| crystal | case | functional | remark | log₁₀ of uptake rate on TiSi2(001) over SiO2 (lower limit, 250 °C) | log₁₀ of uptake rate on TiSi2(001) over SiO2 (lower limit, 350 °C) | log10 of the TiSi2(001)/SiO2 uptake rate ratio, upper limit, at 250 °C | log10 of the TiSi2(001)/SiO2 uptake rate ratio, upper limit, at 350 °C |
|---|---|---|---|---|---|---|---|
| clean C54-type TiSi2(001) in comparison with amorphous SiO2 at a surface OH concentration of 4.1 per nm² | initial uptake of tricarbonyl(trimethylenemethane)ruthenium after the inhibitor trimethoxy(propyl)silane (100 Pa; a layer with a one-molecule gap in each cell wherever it stays), partial pressure of the precursor: 10 Pa | transition-state theory on r2SCAN+rVV10 (no better than guessing on published processes) | this method missed its lab check on sticking probabilities; first steps on ideal surfaces, not a film's selectivity; one patch of a glass that a learned potential made; the limits are for a further step that takes 1 s or no time; the reference surface relaxed to a lower form; the slab has a lower form; this approach missed its lab check on selectivity; uptake on TiSi2(001) is rough | 7.3 | 7.0 | 8.8 | 10.3 |